Calculated properties

Crystal  Symmetry  System  Functional  Result
HfTa₅Mo₆  Immm  pair: Mo Ta  PET-MAD, in a cluster expansion on structures that the potential relaxed and DFT didn't  order–disorder T_c (MLIP cluster expansion) 1760 K; temperature of complete disorder from a cluster expansion fitted to a machine-learned potential 3310 K; anti-site defect concentration at T = 1000 K (MLIP-trained CE) 1.7 %; ordering energy from an MLIP-based cluster expansion 91 meV per atom
L21 Co₂MnGe  -  pair: Ge Mn  PET-OMATPES, in a cluster expansion on structures that the potential relaxed and DFT didn't  order–disorder T_c (MLIP cluster expansion) 3370 K; temperature of complete disorder from a cluster expansion fitted to a machine-learned potential 3620 K; anti-site defect concentration at T = 1000 K (MLIP-trained CE) 0.0 %; ordering energy from an MLIP-based cluster expansion 102 meV per atom
FeZn₂  I4/mmm  pair: Fe Zn  PET-OMATPES, in a cluster expansion on structures that the potential relaxed and DFT didn't  order–disorder T_c (MLIP cluster expansion) 820 K; temperature of complete disorder from a cluster expansion fitted to a machine-learned potential 840 K; anti-site defect concentration at T = 1000 K (MLIP-trained CE) 66.7 %; ordering energy from an MLIP-based cluster expansion 45 meV per atom
Sr₄GaSb  Pnma  pair: Ga Sb  PET-MAD, in a cluster expansion on structures that the potential relaxed and DFT didn't  order–disorder T_c (MLIP cluster expansion) 1870 K; anti-site defect concentration at T = 1000 K (MLIP-trained CE) 5.7 %; ordering energy from an MLIP-based cluster expansion 38 meV per atom